Sr3BaS4 in Cmmm
functional: r²SCAN0
computed width of the largest electronic gap close to E_F: 4.253 eV
computed electronic gap between occupied and empty levels: 4.253 eV

SnHgCu2Te4 in I-42m
functional: HISS
remark: doubtful
computed width of the largest electronic gap close to E_F: 0.604 eV
computed electronic gap between occupied and empty levels: 0.604 eV

PbCd2STe2 in P3m1, neutral S vacancy, 24-atom cell
functional: HSE06 hybrid DFT
computed width of the largest electronic gap close to E_F: 0.737 eV
computed electronic gap between occupied and empty levels: 0.737 eV

SrBeSbH in P3m1, neutral Be interstitial, 72-atom cell
functional: HSEsol
remark: doubtful: the k-mesh, or the interpolation on it, may be too coarse
computed width of the largest electronic gap close to E_F: 1.489 eV
total magnetic moment per cell: 2 μ_B
maximum site-projected spin moment: 0.137 μ_B

GeS2 in P42/nmc, Fe substituting for Ge, 1 in 8
functional: HSE06+D3(BJ)
remark: doubtful: the moment doesn't fit the electron count, so bands are partly filled on this k-mesh
computed width of the largest electronic gap close to E_F: 1.239 eV
computed electronic gap between occupied and empty levels: 0.000 eV
total magnetic moment per cell: 4.5 μ_B
maximum site-projected spin moment: 3.735 μ_B
observed: undoped GeS2 (amorphous, glass): optical gap = 3.2 eV (approximate)

NbOBrI2 in C2/m, Mo_{Nb}, site fraction 1/6
functional: r²SCAN+rVV10
computed width of the largest electronic gap close to E_F: 0.834 eV
computed electronic gap between occupied and empty levels: 0.834 eV

GaNaTe2 in I-42d, I_{Te}, site fraction 1/16
functional: HSE06 hybrid DFT
computed width of the largest electronic gap close to E_F: 1.458 eV
computed electronic gap between occupied and empty levels: 0.527 eV
total magnetic moment per cell: 1 μ_B
maximum site-projected spin moment: 0.127 μ_B

Ga8P3As4Sb in Pm
functional: HSE06 hybrid DFT
computed width of the largest electronic gap close to E_F: 1.135 eV
computed electronic gap between occupied and empty levels: 1.135 eV

NbGa11Se18 in P1
functional: HSE06 hybrid DFT
computed width of the largest electronic gap close to E_F: 1.479 eV
computed electronic gap between occupied and empty levels: 1.479 eV
maximum site-projected spin moment: 1.279 μ_B

ZnBa3N2O in P4/mmm, P_{N}, site fraction 1/8
functional: evGW0@r²SCAN
computed width of the largest electronic gap close to E_F: 1.153 eV
computed electronic gap between occupied and empty levels: 1.153 eV

CaI2 in R-3m
functional: HSE06+D3(BJ)
computed width of the largest electronic gap close to E_F: 4.585 eV
computed electronic gap between occupied and empty levels: 4.585 eV
observed: CaI2 (P-3m1): band gap = 6.0 eV

wolframite-type WMgO4 in P2/c, Lu_{W}, site fraction 1/8
functional: HSE06 hybrid DFT
computed width of the largest electronic gap close to E_F: 2.250 eV
computed electronic gap between occupied and empty levels: 1.831 eV
total magnetic moment per cell: 3 μ_B
maximum site-projected spin moment: 0.807 μ_B
observed: undoped WMgO4 (wolframite, P2/c): band gap = 4.06 eV (direct, optical absorption)